{"compound": "Rb4Hg2O", "space_group": "C2/m", "system": "(010) surface, 10.7 Å film", "method": "HSE06", "remark": "doubtful: it includes the strain energy of another functional's geometry", "surface energy γ [J/m^2]": 0.14}